According to DFT-PBEsol, ScHf2ZrN (space group Cmcm) has an average distance d$_{avg}$ from Hf to the 2 nearest atoms of 2.168 Å.
At the DFT-r2SCAN level, a neutral Li interstitial in Sn3Si5 (space group P-43m) (32-atom cell, Sn-rich) shows a formation energy of 0.15 eV.
At the DFT-PBEsol level, Si$_{P}$ in Li$_2$PNO$_2$ (space group Cmc2$_1$) (1 in every 6 substituted) shows a calculated largest E$_g$ near the Fermi energy of 5.464 eV and a calculated E$_{LUMO}$ − E$_{HOMO}$ of 0.020 eV.
According to r²SCAN+rVV10, a nanosheet of 1T-SnSe$_2$ (3-layer) has an ionization energy of 6.24 eV.
At the vdW-DF2 level, the (001) face of SiGe (space group Pmma) (film thickness: 22.4 Å, termination: H) shows an electron affinity (EA) of 4.21 eV.
According to DFT-PBEsol, Mn$_{Fe}$ in tetrataenite (NiFe) (1 in every 16 substituted) has a unit cell dimension a of 2.469 Å, a cell parameter along the c axis of 3.533 Å, a mean distance between the dopant and its 12 nearest neighbours of 2.486 Å and a ΔV/V (per-atom volumes) of -0.026 %.
In experiments on Ir (Fm-3m), the vacancy formation energy is 1.97 eV. At the GFN1-xTB (tight binding) level, a neutral Ir vacancy in hcp Ir (space group P63/mmc) (36-atom cell, from the pure elements) shows a formation energy of -0.29 eV.
At the DFT-PBE level, V substituting for Hf in HfZr2CN2 (space group P3m1) (1 in 4) shows a substitution energy E$_{sub}$ of 1.94 eV.
According to BLYP, TaVWSi6 (space group I4mm) has an electronic density of states near the Fermi level (within about 0.2 eV) of 0.269 states/eV per atom.
According to DFT-PBE, Zn$_{Fe}$ in awaruite (Ni$_3$Fe) (doped with 12.5% zinc) has an electronic density of states near the Fermi level (within about 0.4 eV) of 0.825 states/eV per atom, a DOS spin polarization near E$_F$ of -54.52 %, a net spin magnetisation per cell of 34.72 μB and a largest on-site spin moment of 2.971 μB.
At the DFT-PBEsol level, YSc$_5$N$_6$ (space group Pmmm) shows a calculated E$_{LUMO}$ − E$_{HOMO}$ of 0.000 eV.
At the DFT-PBE level, Zr2GeSiO8 (space group I-4) shows a unit cell dimension a of 4.844 Å, a cell parameter along the c axis of 10.66 Å, a ρ of 5.459 g cm⁻³, an average nearest-neighbour interatomic distance of 1.801 Å and an average distance d$_{avg}$ from Zr to the 8 nearest atoms of 2.226 Å.
According to WC, AgBiBa$_6$N$_2$ (space group P$\bar{6}$m2) has an average volume per atom of 32.3 Å³/atom.
At the DFT-PBE level, neutral V$_{Sn}$ in AgSnSe$_2$ (space group R$\bar{3}$m) (28-atom host supercell) shows an electronic density of states near the Fermi level (within about 0.4 eV) of 0.368 states/eV per atom.
According to PET-OMat-S+D3(BJ) (machine-learned potential), Sn$_{Bi}$ in Zn$_2$BiNbN$_4$ (space group Pm) (at a (010) biaxial strain of -0.75% (ordered structure's axes), site fraction 1/4) has a substitution energy E$_{sub}$ of -0.95 eV.
According to DFT-r2SCAN, Mg$_{Sb}$ (site 1 of 2) in a sheet of GeSb$_2$Te$_4$ (1 in every 8 substituted) has a unit cell dimension a of 4.227 Å, a vertical height h between the lowest and highest atoms of 11.10 Å, a mean distance between the dopant and its 6 nearest neighbours of 2.984 Å and a relative change in area per atom of -0.813 %.